Relaxed structures from a DFT study of the aqueous equilibrium [Hf(OH)6]²⁻ + C2H6O2 ⇌ [Hf(C2H5O2)(OH)5]²⁻ + H2O; ligand, in any protonation state: ethylene glycol

They can include metastable forms and fragments. Learned potentials proposed many of the starting structures.

A dissolved species (2 C, 10 H, 1 Hf and 7 O atoms, charge -2, singlet), relaxed in B3LYP-D4 in a continuum of water:
20
pbc="F F F"
Hf 1.174 0.348 0.081
O -0.589 0.031 1.077
C -1.959 -0.237 1.097
C -2.521 -0.631 -0.266
O -1.977 -1.847 -0.766
H -2.18 -1.055 1.815
H -2.529 0.65 1.444
H -3.613 -0.765 -0.174
H -2.345 0.193 -0.984
O 1.873 1.81 1.456
O 2.768 0.638 -1.294
O 0.221 1.856 -1.053
O 2.347 -0.974 1.239
O 0.579 -1.327 -1.122
H -1.003 -1.696 -0.95
H 1.535 2.706 1.319
H 3.514 0.031 -1.194
H 0.758 2.348 -1.689
H 2.914 -0.601 1.927
H 1.034 -1.478 -1.961

A dissolved species (2 C, 8 H, 1 Hf and 6 O atoms, charge -2, singlet), relaxed in B3LYP-D4 in a continuum of water:
17
pbc="F F F"
Hf 0.748 0.606 -0.176
O -0.249 -0.949 -1.214
C -1.553 -1.258 -0.779
C -1.627 -1.017 0.732
O -0.95 0.183 1.024
H -2.296 -0.607 -1.289
H -1.827 -2.306 -1.019
H -1.148 -1.871 1.26
H -2.684 -0.985 1.068
O -0.122 2.015 -1.482
O 2.386 0.445 -1.484
O 1.941 -0.598 1.106
O 1.166 2.296 1.024
H -0.01 2.958 -1.305
H 3.072 -0.206 -1.285
H 1.543 -0.826 1.957
H 1.611 2.12 1.864

A dissolved species (2 C, 10 H, 1 Hf and 7 O atoms, charge -2, singlet), relaxed in B3LYP-D4 in a continuum of water:
20
pbc="F F F"
Hf 1.144 0.494 0.127
O -0.664 0.189 1.039
C -2.026 -0.115 1.013
C -2.525 -0.552 -0.361
O -1.936 -1.766 -0.811
H -2.254 -0.923 1.74
H -2.632 0.764 1.319
H -3.616 -0.708 -0.311
H -2.337 0.259 -1.091
O 1.737 2.007 1.477
O 2.813 0.756 -1.164
O 0.252 1.954 -1.11
O 2.283 -0.778 1.393
O 0.625 -1.219 -1.063
H -0.957 -1.602 -0.954
H 2.28 1.753 2.235
H 3.566 0.177 -0.985
H 0.812 2.405 -1.756
H 2.309 -1.71 1.138
H 1.124 -1.384 -1.874

A dissolved species (2 C, 10 H, 1 Hf and 7 O atoms, charge -2, singlet), relaxed in B3LYP-D4 in a continuum of water:
20
pbc="F F F"
Hf 0.341 1.158 0.345
O 0.695 -0.861 0.355
C 0.33 -2.186 0.116
C -1.102 -2.333 -0.391
O -1.312 -1.717 -1.656
H 1.012 -2.646 -0.631
H 0.418 -2.795 1.04
H -1.799 -1.914 0.361
H -1.335 -3.406 -0.498
O -1.237 0.858 1.718
O 1.71 1.641 -1.209
O 1.872 1.431 1.776
O -1.041 0.899 -1.286
O -0.157 3.21 0.559
H -1.209 -0.726 -1.544
H -1.755 1.629 1.986
H 2.575 1.96 -0.919
H 2.427 0.667 1.982
H -0.788 1.306 -2.126
H 0.356 3.826 0.02

A dissolved species (2 C, 10 H, 1 Hf and 7 O atoms, charge -2, singlet), relaxed in B3LYP-D4 in a continuum of water:
20
pbc="F F F"
Hf 1.223 0.022 -0.267
O -2.443 1.163 0.194
C -2.738 -0.228 0.197
C -1.664 -1.075 0.873
O -0.456 -1.089 0.173
H -3.692 -0.363 0.736
H -2.886 -0.594 -0.839
H -1.518 -0.694 1.906
H -2.069 -2.105 0.969
O 2.725 1.503 -0.515
O 1.543 -0.756 -2.202
O 1.124 0.756 1.709
O 2.58 -1.5 0.33
O -0.168 1.413 -1.132
H 1.811 1.362 2.015
H 2.232 -1.422 -2.326
H 3.088 1.579 -1.408
H 0.162 2.288 -1.374
H 2.739 -1.568 1.281
H -1.595 1.308 -0.319

A dissolved species (2 C, 8 H, 1 Hf and 6 O atoms, charge -2, singlet), relaxed in B3LYP-D4 in a continuum of water:
17
pbc="F F F"
Hf 0.126 0.257 0.849
O -0.824 -1.23 -0.326
C -0.442 -1.294 -1.681
C -0.122 0.127 -2.158
O 0.612 0.78 -1.148
H -1.235 -1.744 -2.311
H 0.463 -1.93 -1.8
H -1.073 0.667 -2.357
H 0.436 0.098 -3.117
O 1.705 -1.096 1.218
O -1.404 1.712 0.815
O 1.489 1.706 1.567
O -0.884 -0.447 2.568
H 2.451 -0.806 1.761
H -1.964 1.817 1.595
H 1.172 2.619 1.545
H -0.506 -1.236 2.98

A dissolved species (2 C, 10 H, 1 Hf and 7 O atoms, charge -2, singlet), relaxed in B3LYP-D4 in a continuum of water:
20
pbc="F F F"
Hf 0.581 0.652 0.925
O 0.639 -0.136 -0.975
C 0.194 -1.224 -1.731
C -1.294 -1.145 -2.061
O -2.132 -1.258 -0.917
H 0.745 -1.284 -2.692
H 0.382 -2.181 -1.197
H -1.495 -0.195 -2.594
H -1.554 -1.972 -2.744
O 0.467 -1.321 1.696
O -1.551 0.798 0.674
O 0.617 2.684 0.309
O 0.379 1.161 2.967
O 2.692 0.692 1.003
H 0.387 -2.033 1.046
H -1.949 -0.488 -0.305
H -2.091 0.893 1.47
H 1.488 3.094 0.224
H 0.375 2.108 3.165
H 3.119 1.155 1.736

A dissolved species (2 C, 10 H, 1 Hf and 7 O atoms, charge -2, singlet), relaxed in B3LYP-D4 in a continuum of water:
20
pbc="F F F"
Hf -0.152 1.238 -0.488
O -0.571 -0.077 1.037
C -0.11 -1.134 1.823
C 0.145 -2.408 1.024
O 1.235 -2.297 0.117
H 0.83 -0.857 2.346
H -0.85 -1.383 2.613
H -0.782 -2.686 0.484
H 0.38 -3.229 1.724
O 1.71 1.548 0.464
O 0.726 -0.376 -1.627
O 0.395 2.51 -2.087
O -2.017 0.863 -1.424
O -0.963 2.918 0.495
H 2.342 2.135 0.028
H 0.217 -0.694 -2.385
H 0.891 2.122 -2.82
H -2.593 0.197 -1.025
H -1.857 3.199 0.26
H 1.024 -1.587 -0.56

A dissolved species with 12 outer waters (2 C, 34 H, 1 Hf and 19 O atoms, charge -2, singlet), relaxed in B3LYP-D4 in a continuum of water:
56
pbc="F F F"
Hf 0.508 0.342 -0.042
O -1.298 0.275 0.925
C -2.683 0.053 0.853
C -3.156 -0.41 -0.516
O -2.637 -1.69 -0.884
H -2.982 -0.699 1.608
H -3.231 0.985 1.092
H -4.254 -0.493 -0.505
H -2.878 0.337 -1.28
O 1.243 2.065 0.866
O 2.219 0.227 -1.33
O -0.354 1.476 -1.611
O 1.562 -0.731 1.492
O -0.041 -1.566 -0.881
H -1.627 -1.639 -0.916
H 2.053 2.083 1.408
H 3.049 0.023 -0.869
H 0.304 1.998 -2.103
H 1.34 -1.678 1.523
H 0.39 -1.776 -1.726
O 3.619 1.93 2.653
H 2.982 1.469 3.24
H 3.964 1.204 2.087
O 4.134 -0.272 0.976
H 3.195 -0.547 1.196
H 4.697 -0.999 1.278
O -2.932 -1.839 -3.576
H -2.63 -2.707 -3.883
H -2.878 -1.884 -2.587
O 2.213 2.396 -2.876
H 2.209 2.072 -3.788
H 2.305 1.573 -2.314
O -0.621 3.569 2.043
H -0.938 2.901 2.686
H 0.123 3.074 1.593
O 1.601 0.401 3.875
H 1.826 -0.256 4.55
H 1.579 -0.101 3.001
O -0.895 0.082 -3.912
H -0.805 0.551 -3.043
H -1.615 -0.575 -3.793
O -1.09 1.147 3.516
H -0.172 0.929 3.787
H -1.139 0.797 2.591
O -1.989 3.372 -0.458
H -1.421 2.684 -0.888
H -1.603 3.466 0.44
O -2.5 -3.72 1.042
H -1.521 -3.718 1.111
H -2.673 -3.007 0.386
O 1.523 -1.294 -3.473
H 0.687 -0.84 -3.725
H 1.868 -0.744 -2.721
O 0.316 -3.394 0.998
H 0.208 -2.767 0.22
H 0.843 -4.134 0.662

A dissolved species with 12 outer waters (2 C, 34 H, 1 Hf and 19 O atoms, charge -2, singlet), relaxed in B3LYP-D4 in a continuum of water:
56
pbc="F F F"
Hf 0.636 0.135 -0.581
O -0.898 -0.431 0.674
C -2.278 -0.704 0.685
C -2.735 -1.468 -0.553
O -2.011 -2.685 -0.743
H -2.528 -1.293 1.587
H -2.862 0.233 0.742
H -3.802 -1.721 -0.45
H -2.623 -0.832 -1.448
O 0.982 1.934 0.52
O 2.052 0.576 -2.128
O -0.686 1.172 -1.831
O 2.257 -0.579 0.61
O 0.411 -1.815 -1.423
H -1.086 -2.437 -1.032
H 1.547 1.833 1.305
H 2.974 0.535 -1.817
H -0.276 1.772 -2.475
H 2.325 -1.548 0.639
H 0.773 -1.916 -2.321
O -1.26 2.848 1.699
H -0.419 2.513 1.276
H -1.064 3.762 1.952
O 1.19 4.256 -0.769
H 2.034 4.664 -0.525
H 1.157 3.4 -0.25
O 1.713 -1.255 -4.044
H 1.902 -0.543 -3.366
H 2.562 -1.698 -4.184
O -0.018 -2.318 2.402
H -0.267 -1.608 1.749
H -0.732 -2.987 2.299
O -1.984 -4.125 1.567
H -1.988 -3.654 0.692
H -1.586 -4.989 1.386
O 0.347 -0.518 4.429
H 0.149 -1.227 3.767
H -0.443 0.042 4.433
O 2.447 0.727 2.952
H 2.419 0.176 2.125
H 1.718 0.366 3.5
O 4.522 0.348 -0.474
H 3.72 -0.037 -0.016
H 5.075 -0.416 -0.692
O 1.384 2.931 -3.257
H 1.323 3.497 -2.456
H 1.712 2.065 -2.892
O -2.624 2.651 -0.735
H -2.258 2.791 0.167
H -1.928 2.085 -1.176
O 1.585 -3.519 0.36
H 1.164 -2.975 -0.356
H 1.09 -3.24 1.159
O -5.024 1.37 -0.779
H -4.15 1.842 -0.751
H -5.64 2.015 -1.154

A dissolved species with 12 outer waters (2 C, 32 H, 1 Hf and 18 O atoms, charge -2, singlet), relaxed in B3LYP-D4 in a continuum of water:
53
pbc="F F F"
Hf 0.082 0.199 0.23
O -1.121 -1.095 -0.948
C -2.495 -1.21 -0.61
C -2.624 -1.01 0.898
O -1.801 0.082 1.258
H -3.075 -0.432 -1.143
H -2.895 -2.194 -0.914
H -2.291 -1.927 1.423
H -3.678 -0.828 1.18
O -0.425 1.9 -0.926
O 1.751 -0.161 -1.018
O 0.904 -1.219 1.566
O 0.817 1.629 1.601
H 0.143 2.672 -0.755
H 2.507 -0.515 -0.515
H 0.704 -2.172 1.464
H 1.172 1.289 2.436
O 1.668 3.76 0.204
H 1.441 3.01 0.815
H 1.252 4.537 0.605
O 3.538 -1.194 1.106
H 2.572 -1.244 1.359
H 3.813 -2.115 0.988
O -0.079 1.805 -3.6
H 0.899 1.706 -3.582
H -0.296 1.86 -2.629
O 2.639 1.387 -3.017
H 2.342 0.812 -2.253
H 3.086 0.778 -3.623
O -1.842 0.915 3.788
H -1.633 1.855 3.614
H -1.873 0.539 2.861
O 0.482 -4.015 1.199
H 0.364 -3.919 0.218
H 1.338 -4.456 1.309
O -1.07 3.408 2.517
H -1.763 3.27 1.835
H -0.343 2.815 2.198
O -0.859 -0.868 -3.659
H -0.986 -0.963 -2.68
H -0.61 0.081 -3.758
O 0.689 -0.344 4.127
H 0.773 -0.722 3.212
H -0.18 0.113 4.107
O -2.777 2.491 0.418
H -2.02 2.491 -0.216
H -2.624 1.603 0.827
O -0.059 -3.512 -1.407
H 0.674 -3.237 -1.997
H -0.492 -2.636 -1.208
O 1.666 -1.989 -3.082
H 1.762 -1.357 -2.325
H 0.832 -1.673 -3.495

A dissolved species with 12 outer waters (2 C, 32 H, 1 Hf and 18 O atoms, charge -2, singlet), relaxed in B3LYP-D4 in a continuum of water:
53
pbc="F F F"
Hf -0.109 -0.223 0.028
O -1.156 -1.67 -1.073
C -2.453 -2.023 -0.636
C -2.469 -1.947 0.89
O -1.747 -0.787 1.278
H -3.198 -1.318 -1.053
H -2.728 -3.039 -0.978
H -1.983 -2.847 1.315
H -3.505 -1.913 1.274
O -0.996 1.289 -1.141
O 1.505 -0.3 -1.333
O 1.166 -1.485 1.174
O 0.343 1.362 1.376
H -0.63 2.184 -1.063
H 2.199 -0.936 -1.108
H 0.751 -1.772 2.004
H 1.135 1.166 1.909
O 0.26 -3.332 -2.571
H 0.642 -2.695 -3.206
H -0.328 -2.747 -2.009
O 2.089 -3.529 -0.393
H 1.497 -3.494 -1.176
H 1.749 -2.812 0.202
O 2.894 0.251 2.407
H 2.368 -0.43 1.917
H 3.462 0.681 1.728
O 2.74 2.109 -1.499
H 2.102 2.716 -1.06
H 2.277 1.229 -1.483
O 0.786 3.525 -0.114
H 0.645 2.773 0.532
H 0.961 4.31 0.426
O 1.044 -0.901 -3.887
H 1.806 -0.631 -4.421
H 1.263 -0.63 -2.947
O -0.634 -1.346 3.659
H -1.098 -1.105 2.81
H -1.14 -2.091 4.014
O 4.483 1.596 0.529
H 5.193 1.047 0.164
H 3.89 1.796 -0.244
O -3.647 1.792 -0.605
H -3.672 1.616 0.362
H -2.705 1.599 -0.841
O -1.299 0.705 -3.787
H -0.509 0.151 -3.957
H -1.215 0.933 -2.826
O -3.408 1.135 2.129
H -2.805 0.398 1.834
H -2.774 1.809 2.463
O -1.314 2.839 2.863
H -1.058 2.714 3.789
H -0.671 2.28 2.338
